Compound, Space group, System, Theory, Result
Rb2IrCl4F2, C2/m, 193Ir Mössbauer spectrum, r2SCAN+rVV10, quadrupole splitting (Ir) -6.27 mm/s; field gradient Vzz (Ir) -40.5 ×10²¹ V/m²; field gradient's asymmetry (Ir) 0.15
TiIrZn, P-3m1, 193Ir Mössbauer spectrum, r²SCAN, quadrupole splitting (Ir) 0.81 mm/s; field gradient Vzz (Ir) 5.26 ×10²¹ V/m²; field gradient's asymmetry (Ir) 0.00
LaPdAs, "P6₃/mmc, #194", electrons as charge carriers, HSE06 with spin–orbit coupling, Seebeck coefficient at 300 K (doping 1e+18 per cm³) -9 μV/K
La₂IrZn₃Ga₄, "P4̄m2, #115", -, r²SCAN, field gradient Vzz (Ir) -18.3 ×10²¹ V/m²; field gradient's asymmetry (Ir) 0.00
Pb₂BiAuTe₂S₃, "Pmmn, #59", -, r2SCAN+rVV10, field gradient Vzz (Au) 29.5 ×10²¹ V/m²; field gradient's asymmetry (Au) 0.37; quadrupole coupling size (Au) 390 MHz; highest NQR line (Au) 200 MHz
CsOsIrP2, I-4m2, -, r²SCAN, quadrupole coupling size (Os) 370 MHz; highest NQR line (Os) 185 MHz; field gradient Vzz (Ir) 24.3 ×10²¹ V/m²; field gradient's asymmetry (Ir) 0.00; quadrupole coupling size (Ir) 480 MHz; highest NQR line (Ir) 240 MHz
Sc6IrSb2, P-62m, -, r²SCAN, Curie temperature 153 K; mean field temperature 251 K; Curie Weiss temperature 251 K
La4InGe, P21/m, -, r²SCAN, quadrupole coupling size (Ge) 25.0 MHz; highest NQR line (Ge) 4.11 MHz